Calculated properties

Formula	System	Method	Remark	Result
clean Ru(0001)	reaction Ru(EtCp)2 → C14H17Ru* + H* (by C-H scission; Ru(EtCp)2 = bis(ethylcyclopentadienyl)ruthenium) at a full inhibitor layer of benzaldehyde (bound by benzaldehyde → C7H5O* + ½ H2; 2.5 per nm²), supercell area of 1.57 nm²	r²SCAN+rVV10	not checked against measurements; the inhibitors move aside, over an unknown barrier	apparent activation energy relative to the separated reactants 1.20 eV; energy barrier with respect to the adsorbed state 2.23 eV; E<sub>TS</sub>(inhibited) − E<sub>TS</sub>(uninhibited), each at its best site 3.49 eV; adsorbed-product state energy with respect to the isolated reactants 0.91 eV
InGaZnO<sub>4</sub> in a low-density amorphous state at 5.24 g/cm³	O atom (neighbours Ga at 1.85 Å (which has 4 O), In at 2.07 Å (5 O), Zn at 2.07 Å (5 O)), melt-quench model no. 2, without defects, 1 eV smearing, energy calibration from the experimental ZnO peak position	r²SCAN with a full core hole	such values missed their lab check; a learned potential made the glass	rising-edge energy at 0.25 Mb in the O K-edge absorption spectrum 531.78 eV; center of gravity of the O K-edge absorption from 528 to 548 eV 538.53 eV; X-ray energy at which the O K-edge absorption has its only peak 535.1 eV